formula	space group	system	method	Bader charge on Ni for defect charge state q = 0 [e]	Bader charge on Ni for defect charge state q = -1 [e]	Bader charge on Ni for defect charge state q = -2 [e]
Ga3AlP4	P-43m	Ni on Al's site, an ordered alloy	r2SCAN	0.45	0.42	0.24